Computed values

Task: estimate the SevenNet-l3i5 (machine-learned potential) result for Fe4Ir3Ni [I4/mmm] (remark: not the ground state; doubtful: it relaxed to a cell whose proportions differ from the given one's by over 8%).
Answer: elastic constant C44 109.6 GPa, ν_H 0.359, longitudinal sound velocity v_l (polycrystalline) 4.046 km/s, v_t (polycrystal) 1.899 km/s and Θ_D (elastic) 268.2 K

Q: What does r2SCAN give for Mg4Pd3Zn [R-3m]?
A: The density of states within about 0.2 eV of the Fermi energy is 0.337 states/eV per atom, the Voigt–Reuss–Hill shear modulus is 32.64 GPa, the polycrystalline Young's modulus (Hill) is 87.46 GPa, the elastic constant C11 is 158.2 GPa, the elastic constant C12 is 66.16 GPa and the elastic constant C13 is 49.17 GPa.

Q: What does r2SCAN+D3(BJ) give for C4H5IN2O [P-1]?
A: The directional harmonic mean hole mass ⟨1/m_h*⟩⁻¹ is 3.133 m₀.

Q: What does r2SCAN give for Li2NiBr5 [Cm] (biaxial ε_∥ = +1.6%, (010) plane)?
A: The computed band-gap energy is 0.48 eV.

Q: What does r2SCAN give for V7Mo [P4/mmm]?
A: The cell volume per atom is 13.6 Å³/atom.

Task: estimate the LAK result for TiPtNiCd [I-4m2] (same cell size and shape as TiPtNiZn).
Answer: density of states within about 0.2 eV of the Fermi energy 0.329 states/eV per atom, mean Fermi velocity ⟨v_F⟩ 2.295 10⁵ m/s and maximum local spin moment 0.073 μB

Q: What does BEEF-vdW give for KNiAu3C6N6 [P312]?
A: The cell volume per atom is 19.8 Å³/atom.

Task: estimate the r2SCAN result for C15 ZrFe2 [Fd-3m] (biaxial ε_∥ = -0.5%, (001) plane).
Answer: density of states within about 0.2 eV of the Fermi energy 0.534 states/eV per atom, spin polarisation in the vicinity of the Fermi level -0.25 % and maximum local spin moment 2.236 μB
As measured, unstrained ZrFe2 (MgCu2 type, Fd-3m) has an ordered moment of 1.56 μB (for Fe).

Task: estimate the HSE06 result for RhInCu2 [Pmm2].
Answer: density of states within about 0.2 eV of the Fermi energy 0.317 states/eV per atom, Voigt–Reuss–Hill shear modulus 45.20 GPa, polycrystalline Young's modulus (Hill) 121.3 GPa, ν_H 0.342, longitudinal sound velocity v_l (polycrystalline) 4.396 km/s and v_t (polycrystal) 2.152 km/s

Q: What does HSE06 give for SbIr7 [Fm-3m]?
A: The cell volume per atom is 14.6 Å³/atom.

Task: estimate the r2SCAN result for LaAu2ZnSn [P4/nmm].
Answer: enthalpy of formation -0.67 eV/atom

Q: What does PET-OMAD-S (machine-learned potential) give for HgGeTe [Pmn2_1]?
A: The cell volume per atom is 28.0 Å³/atom.

Q: What does PET-MAD-S 1.6 (machine-learned potential) give for Nb2Pb [I4/mmm]?
A: The cell volume per atom is 20.0 Å³/atom.

Q: What does MACE-MPA-0 (machine-learned potential) give for CuHgScTe3 [Cm]?
A: The lowest Γ-point phonon frequency excluding acoustic modes (imaginary reported as negative) is 29.03 cm^-1.

Q: What does HSE12s give for BaRu2BiP [I4mm]?
A: The computed band-gap energy is 0.00 eV.

Q: What does SevenNet-0 (machine-learned potential) give for Mg3Y4Co2 [P2/m]?
A: The lowest Γ-point phonon frequency excluding acoustic modes (imaginary reported as negative) is 69.94 cm^-1.

Task: estimate the PBEsol result for NaLuTe2 [P3m1] (ordered P3m1 structure with 25% unlike-atom pairs).
Answer: density of states within about 0.4 eV of the Fermi energy 0.394 states/eV per atom and relative energy E_rel (reference: P63/mmc ordering) 264.2 meV/atom

Task: estimate the B3LYP result for BaLaNaS3 [Cmcm].
Answer: computed band-gap energy 3.44 eV

Task: estimate the MACE-MPA-0 (machine-learned potential) result for B-tantala.
Answer: enthalpy of formation -3.02 eV/atom
When Ta2O5 (β) is measured, the formation enthalpy is -489 kcal/mol (powder, 298.15 K, combustion bomb calorimetry).

Task: estimate the MACE-MPA-0 (machine-learned potential) result for V2FeNi5 [Cmmm] (remark: without LO-TO splitting).
Answer: highest Γ-point phonon frequency 283 cm^-1

Q: What does SevenNet-l3i5 (machine-learned potential) give for HfFeCd4 [F-43m] (remark: not the ground state)?
A: The cell volume per atom is 20.1 Å³/atom.

Q: What does r2SCAN give for CuAg3Zn2Si2S8 [P1] ([010] axis strained uniaxially by +2%)?
A: The maximum distance from S to its first-shell neighbors is 2.590 Å and the average strain perpendicular to the loading direction is -0.683 %.

Q: What does MACE-MPA-0 (machine-learned potential) give for HfTaSi4C6 [Cm]?
A: The Voigt–Reuss–Hill shear modulus is 63.70 GPa, the polycrystalline Young's modulus (Hill) is 168.6 GPa, the ν_H is 0.324, the longitudinal sound velocity v_l (polycrystalline) is 6.232 km/s, the v_t (polycrystal) is 3.183 km/s and the Θ_D (elastic) is 464.2 K.

Task: estimate the GW (G₀W₀@HSE06) result for Hf2N2O [I4/mmm].
Answer: computed band-gap energy 3.37 eV